Computed values

With DFT-LDA, we obtain for SnPbSSe [Pm] (uniaxially strained by -0.75% along [010]) (remark: doubtful: the k-points may have missed a band edge, or a crossing of bands) a hole mass (harmonic mean over directions) of 0.292 m_e.
With DFT (PBEsol), we obtain for ZrSiC2 [R3m] a hole mass (harmonic mean over directions) of 0.756 m_e.
With DFT (PBEsol), we obtain for ordered W0.75Mo0.25O3 [I4mm] (uniaxially strained by -2.4% along [110]) (remark: doubtful) a hole mass (harmonic mean over directions) of 1.617 m_e.
Calculations on GaAlBP3 [C2221] (+4.5% shear strain between [010] and [001]) with DFT (PBE) yield a hole mass (harmonic mean over directions) of 0.352 m_e, an energy relative to the unstrained cell of 8.985 meV/atom and a shear stress of 3.695 GPa.
Calculations on SnO2 [P6_322] with DFT (PBE) (remark: doubtful) yield a hole mass (harmonic mean over directions) of 4.243 m_e.
With optB88-vdW, we obtain for niningerite (MgS) (under +5.4% shear between [001] and [110]) a hole mass (harmonic mean over directions) of 0.511 m_e, an energy relative to the unstrained cell of 9.136 meV/atom and a shear stress of 3.073 GPa.
Calculations on SiH [P-3m1] (under biaxial strain of -3% in the (0001) plane) with r2SCAN meta-GGA (remark: doubtful) yield a hole mass (harmonic mean over directions) of 0.279 m_e.
With DFT (PBEsol), we obtain for MgPbSSe [P3m1] a hole mass (harmonic mean over directions) of 0.589 m_e.
Calculations on TiSiC2 [Cm] (on the lattice of HfSiC2) with DFT (PBEsol) yield a hole mass (harmonic mean over directions) of 1.622 m_e.
Calculations on MgZn4O5 [R3m] (+1% biaxial strain in the (0001) plane, other dimensions held) with DFT (PBEsol) yield a hole mass (harmonic mean over directions) of 0.538 m_e, an energy relative to the unstrained cell of 2.333 meV/atom and a mean in-plane stress, positive in tension of 3.133 GPa.
Calculations on CSi9 [I-4] with GLLB-SC yield a hole mass (harmonic mean over directions) of 0.371 m_e.
With r2SCAN meta-GGA, we obtain for cinnabar (HgS) a hole mass (harmonic mean over directions) of 1.041 m_e.
With GLLB-SC, we obtain for ordered Sn0.5Si0.5P [R3m] (remark: doubtful) a hole mass (harmonic mean over directions) of 0.438 m_e.
With DFT (PBEsol), we obtain for LuPO4 [I41/amd] (on the lattice of LuVO4) (remark: doubtful) a hole mass (harmonic mean over directions) of 2.886 m_e.
Calculations on ordered In0.6Ga0.4P [I-4m2] (uniaxially strained by +2.4% along [100]) with LAK yield a hole mass (harmonic mean over directions) of 0.257 m_e, an energy relative to the unstrained cell of 4.618 meV/atom and a uniaxial stress, positive in tension of 2.582 GPa.
With DFT (PBE), we obtain for HfGeO4 [I-4m2] (remark: doubtful) a hole mass (harmonic mean over directions) of 4.034 m_e.
Calculations on pyrochlore In2Ge2O7 (under biaxial strain of -1% in the (110) plane) with r2SCAN meta-GGA (remark: doubtful) yield a hole mass (harmonic mean over directions) of 1.794 m_e.
With rSCAN, we obtain for CsPbCl2Br perovskite [P4/mmm] a hole mass (harmonic mean over directions) of 0.197 m_e.
Calculations on LiLaTi2O6 [Pmm2] with LDA+U (remark: doubtful) yield a hole mass (harmonic mean over directions) of 1.483 m_e.
With DFT (PBEsol), we obtain for InAlS3 [C2/m] a hole mass (harmonic mean over directions) of 0.335 m_e.
With PBE+SOC, we obtain for ordered ZrS1.5Se0.5 [P3m1] (remark: doubtful: the gap is so narrow that the bands may be inverted) a hole mass (harmonic mean over directions) of 0.277 m_e.
With DFT (PBE), we obtain for ordered Hf0.5Zr0.5O2 [Pc] (under biaxial strain of -1.5% in the (001) plane) (remark: doubtful) a hole mass (harmonic mean over directions) of 2.801 m_e.
With r2SCAN meta-GGA, we obtain for SnGeSi2O8 [C2/m] a hole mass (harmonic mean over directions) of 1.325 m_e.
With r2SCAN meta-GGA, we obtain for TiGeSiO6 [P2] (uniaxially strained by -3.6% along [001]) a hole mass (harmonic mean over directions) of 2.362 m_e, an energy relative to the unstrained cell of 5.273 meV/atom and a uniaxial stress, positive in tension of -2.663 GPa.